Simulation summary

Q: What does SevenNet-l3i5 (machine-learned potential) give for RhNi2Cu2Al5 (P4mm) (+1% (001) biaxial strain)?
A: The E_strain is 0.589 meV per atom and the direction-averaged in-plane stress σ_ip (positive for tension) is 0.787 GPa.

Q: What does GFN1-xTB (tight binding) give for ordered GaP0.5As0.25Sb0.25 (P3m1) ((0001)-plane biaxial strain: +3%, cell clamped out of plane)?
A: The E_strain is 18.66 meV per atom and the direction-averaged in-plane stress σ_ip (positive for tension) is 3.805 GPa.

Q: What does DFT (PBEsol) give for Ga6AlInAs7Sb (Cm) (-1.5% uniaxial strain along [001])?
A: The E_strain is 1.741 meV per atom and the applied uniaxial stress (σ > 0 for tension) is -1.491 GPa.

Task: estimate the MEAM (force field) result for Pt2Al (Pmma) (-1.5% (001) biaxial strain).
Answer: E_strain 7.005 meV per atom and direction-averaged in-plane stress σ_ip (positive for tension) -5.117 GPa

Q: What does MACE-MPA-0 (machine-learned potential) give for Co4Pt5Cu (P4/mmm) (+1% biaxial strain in the (001) plane)?
A: The E_strain is 2.264 meV per atom and the direction-averaged in-plane stress σ_ip (positive for tension) is 2.611 GPa.

Task: estimate the DFT (PBEsol) result for Ga4Al3N3As4 (Imm2) (+3% (010) biaxial strain).
Answer: E_strain 16.91 meV per atom and direction-averaged in-plane stress σ_ip (positive for tension) 5.297 GPa

Q: What does DFT (r2SCAN) give for Sc2GeO5 (C2/c) (+2% axial strain along [010] at fixed cross-section)?
A: The E_strain is 3.954 meV per atom and the applied uniaxial stress (σ > 0 for tension) is 4.921 GPa.

Task: estimate the rVV10 result for C6H7N3O3 (P21/c) (+0.8% biaxial strain in the (001) plane).
Answer: E_strain 0.115 meV per atom and direction-averaged in-plane stress σ_ip (positive for tension) 0.269 GPa

Task: estimate the PET-OMat-S+D3(BJ) (machine-learned potential) result for NaTaF6 (Fm-3m) (+2% (111) biaxial strain).
Answer: E_strain 1.100 meV per atom and direction-averaged in-plane stress σ_ip (positive for tension) 0.473 GPa

Task: estimate the PET-OMat-S (machine-learned potential) result for L12 FePd3 (-1.6% [110] uniaxial strain).
Answer: E_strain 2.245 meV per atom and applied uniaxial stress (σ > 0 for tension) -3.145 GPa

Task: estimate the bond-order (force field) result for Cd2Zn5Te7 (R3m) (+0.5% (0001) biaxial strain).
Answer: E_strain 0.341 meV per atom and direction-averaged in-plane stress σ_ip (positive for tension) 0.368 GPa

Task: estimate the DFT (PBEsol) result for InGaS3 (P6_1) (-2% (0001) biaxial strain).
Answer: E_strain 4.305 meV per atom and direction-averaged in-plane stress σ_ip (positive for tension) -1.388 GPa

Q: What does MACE-MPA-0 (machine-learned potential) give for Ta2WMo6 (C2/m) (+2% uniaxial strain along [001], other dimensions held)?
A: The E_strain is 9.497 meV per atom and the applied uniaxial stress (σ > 0 for tension) is 9.099 GPa.

Task: estimate the MACE-MPA-0 (machine-learned potential) result for Y12AlSn3 (P4/mmm) (strained +3.38% in shear between [110] and [001]).
Answer: E_strain 3.894 meV per atom and shear stress σ_s 1.297 GPa

Task: estimate the PET-MAD-S 1.6+D3(BJ) (machine-learned potential) result for C10H18Br2N4S2Sn (P-1) (-1.2% [010] uniaxial strain) (remark: doubtful: the cell's symmetry or starting geometry may have kept it from a lower structure).
Answer: E_strain 0.129 meV per atom

Task: estimate the rigid-ion Morse (force field) result for Ca3GeO5 (P-43m) ((001)-plane biaxial strain: -1.5%, cell clamped out of plane).
Answer: E_strain 4.252 meV per atom and direction-averaged in-plane stress σ_ip (positive for tension) -3.193 GPa

Q: What does PET-OMAD-S (machine-learned potential) give for Pb4Ga4GeS12 (P-42_1c) (+2.4% (001) biaxial strain)?
A: The E_strain is 5.185 meV per atom and the direction-averaged in-plane stress σ_ip (positive for tension) is 1.426 GPa.

Q: What does SevenNet-0 (machine-learned potential) give for LiNbPt2 (P4/mmm) (-1% (001) biaxial strain)?
A: The E_strain is 1.862 meV per atom and the direction-averaged in-plane stress σ_ip (positive for tension) is -1.954 GPa.

Task: estimate the SevenNet-l3i5 (machine-learned potential) result for PtPdGeSi (Pm) (+2% axial strain along [001] at fixed cross-section).
Answer: E_strain 3.433 meV per atom and applied uniaxial stress (σ > 0 for tension) 3.352 GPa

Q: What does PET-OMat-S (machine-learned potential) give for epsilon-Fe2N-type W2C (-0.8% [0001] uniaxial strain)?
A: The E_strain is 0.695 meV per atom and the applied uniaxial stress (σ > 0 for tension) is -2.258 GPa.

Task: estimate the DFT (PBEsol) result for CoNi2 (C2/m) (-3% axial strain along [010] at fixed cross-section) (remark: doubtful).
Answer: E_strain 10.41 meV per atom

Q: What does PET-MAD-S 1.6 (machine-learned potential) give for InGaBi2 (C2/m) (+2.4% biaxial strain in the (001) plane)?
A: The E_strain is 4.854 meV per atom and the direction-averaged in-plane stress σ_ip (positive for tension) is 1.064 GPa.

Task: estimate the PET-OMat-S (machine-learned potential) result for SiSn (Cm) (-0.5% biaxial strain in the (001) plane).
Answer: E_strain 0.453 meV per atom and direction-averaged in-plane stress σ_ip (positive for tension) -0.497 GPa

Task: estimate the PET-MAD-S 1.6 (machine-learned potential) result for LT-TiPtGe (+1.5% [110] uniaxial strain).
Answer: E_strain 2.160 meV per atom and applied uniaxial stress (σ > 0 for tension) 2.726 GPa

Task: estimate the DFT (r2SCAN) result for Sn3SeTe2 (P-3m1) (-1% [0001] uniaxial strain).
Answer: E_strain 0.449 meV per atom and applied uniaxial stress (σ > 0 for tension) -0.468 GPa

Task: estimate the MACE-MPA-0 (machine-learned potential) result for Sc3InGaN5 (Imm2) (-4.5% biaxial strain in the (001) plane).
Answer: E_strain 66.58 meV per atom and direction-averaged in-plane stress σ_ip (positive for tension) -21.96 GPa

Q: What does hybrid DFT (HSE06) give for MgPbSn2Se4 (P2/m) (+5.4% shear strain between [100] and [010])?
A: The E_strain is 7.937 meV per atom and the shear stress σ_s is 1.554 GPa.

Q: What does PET-OMAD-S+D3(BJ) (machine-learned potential) give for ordered Ta0.25Nb0.75P2 (P1) (+2.4% (001) biaxial strain)?
A: The E_strain is 14.97 meV per atom and the direction-averaged in-plane stress σ_ip (positive for tension) is 6.567 GPa.

Q: What does GFN1-xTB (tight binding) give for Sn8Ge7Si (P3m1) (+1.5% biaxial strain in the (11-20) plane)?
A: The E_strain is 3.152 meV per atom and the direction-averaged in-plane stress σ_ip (positive for tension) is 1.302 GPa.

Task: estimate the rev-vdW-DF2 result for ordered In0.125Ga0.875Te0.375Se0.625 (P3m1) (-1.5% (0001) biaxial strain).
Answer: E_strain 3.767 meV per atom and direction-averaged in-plane stress σ_ip (positive for tension) -1.423 GPa

Q: What does MACE-MPA-0 (machine-learned potential) give for SrNiCuSi (P6_3mc) (+0.8% [11-20] uniaxial strain)?
A: The E_strain is 0.552 meV per atom and the applied uniaxial stress (σ > 0 for tension) is 1.137 GPa.

Q: What does EAM (force field) give for ordered NiZr0.625Ti0.375 (I4/mmm) (strained +1.5% in shear between [100] and [001])?
A: The E_strain is 0.887 meV per atom and the shear stress σ_s is 1.264 GPa.